First-principles data

According to DFT (r2SCAN), ordered Hg0.6Zn0.4Se in Cm has a min. Hg–1NN distance of 2.660 Å and a longest Hg bond length in the first coordination shell of 2.679 Å. At the DFT (r2SCAN) level, ordered Zn0.6Cd0.2Hg0.2Se0.2Te0.8 in Pm shows a min. Hg–1NN distance of 2.783 Å and a longest Hg bond length in the first coordination shell of 2.810 Å.